Calculated properties

compound & space group & method & mean Hg-site bond distance (CN = 4) [Å] \\
\hline
HgZn2O3 & C2 & PBE & 2.283 \\
MgHg3ZnTe5 & Cm & PBEsol & 2.819 \\
ordered HgS0.25Se0.75 & Pm & PBEsol & 2.635 \\
Hg6SSe5 & Cm & r2SCAN & 2.664 \\